{"compound": "GdRu3B2", "space_group": "P6/mmm", "system": "aluminum-for-boron substitution, 1 in 12", "method": "PBEsol", "energy of substitution [eV]": 1.24}
{"compound": "Pd3SeSTe4", "space_group": "Cm", "system": "bismuth-for-tellurium substitution (site 1 of 4), 1 in 12", "method": "HSE06", "electronic density of states near the Fermi level (within about 0.4 eV) [states/eV per atom]": 0.335}
{"compound": "Ga2Se5", "space_group": "C2/m", "method": "r2SCAN+D3(BJ)", "a-axis lattice constant [Å]": 12.47, "lattice constant b [Å]": 3.781, "lattice parameter c [Å]": 9.121, "crystallographic density Dx [g/cm^3]": 5.087, "⟨dNN⟩ [Å]": 2.420, "β angle of the conventional unit cell [degrees]": 125.8}
{"compound": "Sr2AgGa", "space_group": "P21/m", "system": "Na substituting for Sr (next to 4 Ag and 3 Ga), 1 in 16", "method": "r2SCAN", "energy of substitution [eV]": 0.70}
{"compound": "Y4Al3Zn3", "space_group": "Amm2", "method": "PBEsol", "volume [Å³ per atom]": 21.2}
{"compound": "β-strontium cyanamide", "system": "(10-10) surface plane, 4.6 Å film", "method": "HISS", "electron affinity [eV]": 1.91}
{"compound": "ZrV4Ru5", "space_group": "P4/mmm", "method": "r2SCAN", "electronic density of states near the Fermi level (within about 0.2 eV) [states/eV per atom]": 1.040}
{"compound": "RbNaMgCdBi2", "space_group": "Pmm2", "method": "r2SCAN", "crystallographic density Dx [g/cm^3]": 5.386, "⟨dNN⟩ [Å]": 3.188, "mean Mg–neighbor distance (4 nearest neighbors) [Å]": 3.016, "mean Cd–neighbor distance (4 nearest neighbors) [Å]": 3.016}